We ran r2SCAN ΔSCF on r2SCAN+rVV10 geometries on a surface Al atom (bonded to H and 3 N; 0.1 Å above the adsorbate-free surface's top heavy atom) beside reacted SiH3(NMe2) (split into C2H8NSi (on Al and N) and H (on Al)) on bare AlN(10-10) (coverage 1.08 per nm²) (remark: its lab check passed, but had no case like this; other products may be lower) and found that its core-level Al 2p3/2 binding-energy shift (relative to the substrate's own line) is 0.50 eV, its initial-state part of the Al 2p3/2 shift (relative to the substrate's own line) is 0.34 eV and its final-state (screening) part of the Al 2p3/2 shift (relative to the substrate's own line) is 0.16 eV.
When a surface Al atom (bonded to 3 O and F, and to F of the adsorbate; 3.2 Å below the adsorbate-free surface's top heavy atom) beside reacted F2 (split into 2 × F (on Al)) on am-Al₂O₃ with a surface F concentration of 7.2 at./nm² (at a coverage of 0.90/nm²) is calculated with PBEsol ΔSCF on r2SCAN+rVV10 geometries (remark: its lab check passed, but had no case like this; one small patch, and a learned potential made the glass; the surface is metastable, as it has a lower form; other products may be lower), the core-level Al 2p3/2 binding-energy shift (relative to the substrate's own line) is 0.81 eV.
When an Al atom (bonded to 2 C and Cl, and to O of the surface) of intact adsorbed AlMe2Cl on α-quartz SiO2(10-10) with 7.6 vicinal silanols per nm² (coverage 0.76 per nm²) is calculated with r2SCAN ΔSCF on r2SCAN+rVV10 geometries (remark: not checked against measurements), the core-level Al 2p3/2 binding-energy shift (relative to Al bonded to 2 C and Cl in gaseous AlMe2Cl) is -1.40 eV, the initial-state part of the Al 2p3/2 shift (relative to Al bonded to 2 C and Cl in gaseous AlMe2Cl) is -0.56 eV and the final-state (screening) part of the Al 2p3/2 shift (relative to Al bonded to 2 C and Cl in gaseous AlMe2Cl) is -0.84 eV.
When an Al atom (bonded to C and 2 Cl, and to 3 Ru of the surface) of intact adsorbed AlMeCl2 on adsorbate-free Ru(0001) (at a coverage of 0.99/nm²) is calculated with RPBE ΔSCF on r2SCAN+rVV10 geometries (remark: not checked against measurements; at best metastable, as a reacted form is lower), the core-level Al 2p3/2 binding-energy shift (relative to Al bonded to C and 2 Cl in gaseous AlMeCl2, after adding the adsorbate-free surface's work function) is -3.43 eV.
We ran HSE06 ΔSCF on r2SCAN+rVV10 geometries on an Al atom (in C2H6AlO; bonded to O and C, and to 2 O of the surface) of the adsorbed product of the step O-AlEt2* + H2O → O-AlEt(OH)* + C2H6 (earlier: AlEt3 monomer binds at O-H and loses Et as C2H6) on a-InGaZnO₄ functionalized with OH at 6.9 groups/nm² (at a coverage of 0.86/nm²) (remark: not checked against measurements; one small patch, and a learned potential made the glass; the surface is metastable, as it has a lower form; the product may have lower forms) and found that its core-level Al 2p3/2 binding-energy shift (relative to Al bonded to 3 C in gaseous AlEt3) is -1.10 eV.
We ran HSE06 ΔSCF on r2SCAN+rVV10 geometries on an Al atom (bonded to 3 C, and to O of the surface) of intact adsorbed AlEt3 on pristine (101) facet of anatase TiO₂ (at a coverage of 0.86/nm²) (remark: not checked against measurements; at best metastable, as a reacted form is lower) and found that its core-level Al 2p3/2 binding-energy shift (relative to Al bonded to 3 C in gaseous AlEt3) is -1.37 eV.
When an Al atom (in CH3Al; bonded to C, and to N of the surface) of the adsorbed product of the step AlMe2* → AlMe* + Me* (earlier: AlMe3 monomer dissociates at its bond to Me) on bare (100) face of TiN (at a coverage of 0.86/nm²) is calculated with PBEsol ΔSCF on r2SCAN+rVV10 geometries (remark: not checked against measurements; the program warned about the relaxation's electronic state; the product may have lower forms), the core-level Al 2p3/2 binding-energy shift (relative to Al bonded to 3 C in gaseous AlMe3, after adding the adsorbate-free surface's work function) is -3.98 eV.
We ran PBEsol ΔSCF on r2SCAN+rVV10 geometries on an Al atom (bonded to O and 2 C, and to O of the surface) of intact adsorbed AlMe2(OiPr) on bare monoclinic HfO2(001) (coverage 0.95 per nm²) (remark: not checked against measurements; the surface is metastable, as it has a lower form; at best metastable, as a reacted form is lower; a bond of the surface opens) and found that its core-level Al 2p3/2 binding-energy shift (relative to Al bonded to O and 2 C in gaseous AlMe2(OiPr)) is -1.02 eV.
We ran PBEsol ΔSCF on r2SCAN+rVV10 geometries on an Al atom (in C2H6Al; bonded to 2 C, and to 3 Co of the surface) of the adsorbed product of the step AlMe3 → AlMe2* + Me* on adsorbate-free Co(0001) (at a coverage of 1.19/nm²) (remark: not checked against measurements; the product may have lower forms) and found that its core-level Al 2p3/2 binding-energy shift (relative to Al bonded to 3 C in gaseous AlMe3, after adding the adsorbate-free surface's work function) is -1.99 eV.
When an Al atom (bonded to 9 Cu of the surface) of the adsorbed product of the step AlMe* → Al* + Me* (earlier: AlMe3 monomer dissociates at its bond to Me, then the fragment gives Me to the face) on adsorbate-free Cu(111) (at a coverage of 1.14/nm²) is calculated with PBEsol ΔSCF on r2SCAN+rVV10 geometries (remark: not checked against measurements; the product may have lower forms), the core-level Al 2p3/2 binding-energy shift (relative to Al bonded to 3 C in gaseous AlMe3, after adding the adsorbate-free surface's work function) is -1.90 eV.
We ran PBEsol ΔSCF on r2SCAN+rVV10 geometries on an Al atom (bonded to 2 C and Cl, and to N of the surface) of intact adsorbed AlMe2Cl on bare (10-10) face of GaN (at a coverage of 1.01/nm²) (remark: not checked against measurements; at best metastable, as a reacted form is lower) and found that its core-level Al 2p3/2 binding-energy shift (relative to Al bonded to 2 C and Cl in gaseous AlMe2Cl) is -2.55 eV.
We ran PBEsol ΔSCF on r2SCAN+rVV10 geometries on an Al atom (in C4H10AlO; bonded to O and C, and to 2 Ge of the surface) of the adsorbed product of the step AlMe2(OiPr) → AlMe(OiPr)* + Me* on adsorbate-free Ge(100) with buckled Ge-Ge dimers in a p(2×2) arrangement (at a coverage of 0.78/nm²) (remark: not checked against measurements; the product may have lower forms) and found that its core-level Al 2p3/2 binding-energy shift (relative to Al bonded to O and 2 C in gaseous AlMe2(OiPr)) is -0.86 eV.
We ran PBEsol ΔSCF on r2SCAN+rVV10 geometries on an Al atom (in CH3Al; bonded to C, and to 3 Pt of the surface) of reacted AlMe3 (split into CH3Al (on Pt) and 2 × CH3 (on Pt)) on adsorbate-free Pt(111) (at a coverage of 0.94/nm²) (remark: not checked against measurements; other products may be lower) and found that its core-level Al 2p3/2 binding-energy shift (relative to Al bonded to 3 C in gaseous AlMe3, after adding the adsorbate-free surface's work function) is -1.06 eV.